First-principles data

formula; symmetry; case; theory; remark; result
MnFe2Pt9; P4/mmm; -; MACE-MPA-0 (machine-learned potential); "not the ground state; without LO-TO splitting"; highest optical phonon frequency at Γ 200 1/cm
Al2AsP; Pmn21; +2.4% uniaxial strain along [010], other dimensions held; DD-r2SCANH; -; calculated direct band gap 2.594 eV
FeLaO6Ru2; R3; -1.2% biaxial strain in the (0001) plane; SevenNet-l3i5 (machine-learned potential); -; atomic volume 11.9 Å^3/atom
PbTe2Zn; R3m; -1% biaxial strain in the (0001) plane; LDA; -; atomic volume 32.5 Å^3/atom
rokühnite (Cl2FeH4O2); -; -1.5% uniaxial strain along [001]; vdW-DF-cx; doubtful; energy difference ΔE with respect to the unstrained lattice 0.306 meV atom⁻¹
CdHg2Mg2Te5; F222; -; HSE06; -; "density 5.745 g/cm³; mean NN distance 2.815 angstrom"
Si5Ge2Sn3; Imm2; -; r2SCAN; -; ΔHf 0.12 eV atom⁻¹
B2CoPd; P21/c; -; LDA; -; calculated bandgap energy 0.00 eV
NbSn2Se2S4; C2/m; -0.75% biaxial strain in the (001) plane; HSE06+D3(BJ); -; "electronic density of states near the Fermi level (within about 0.2 eV) 0.153 states/eV per atom; energy difference ΔE with respect to the unstrained lattice 0.842 meV atom⁻¹; mean in-plane stress (negative in compression) -0.882 GPa"
C5MoSi4; R3m; -; PBEsol; -; ΔHf -0.05 eV atom⁻¹
Co3Pt5; Cmmm; spins ferromagnetic; LAK; -; magnetic moment 1.06 Bohr magnetons per atom
Fe4Co3; I4/mmm; at 16 GPa; SevenNet-0 (machine-learned potential); -; atomic volume 9.7 Å^3/atom